DFT-PBE gives Al4P3As (Cm) (+3.6% biaxial strain in the (001) plane) a lattice parameter a of 13.51 Å, a b of 4.073 Å, a cell parameter along the c axis of 6.664 Å, a ρ of 2.553 g/cm3, an average nearest-neighbor distance of 2.419 Å and a shortest bond length from P to its first coordination sphere of 2.393 Å.